Q: What does GGA-PBEsol give for BaSr4Ca (P4/mmm, #123)?
A: The volume is 51 Å3/atom.

Task: estimate the HSE06 result for Ti2CuZn (I4/mmm, #139).
Answer: volume 15 Å3/atom

Task: estimate the rVV10 result for TlSnI3 (R-3).
Answer: volume 45 Å3/atom

Task: estimate the LDA result for Ba2ZrTaO6 (Fm-3m, #225).
Answer: volume 14 Å3/atom